DFT results

Ga6AlSn (No. 123), neutral Ga vacancy defect (next to 4 Al and 8 Ga), 32-atom simulation cell by SCAN+rVV10 (remark: doubtful) -> density of states within about 0.4 eV of the Fermi energy 0.449 states/eV per atom
Hf2Au8Zn (Immm) by mBEEF -> density of states within about 0.4 eV of the Fermi energy 0.303 states/eV per atom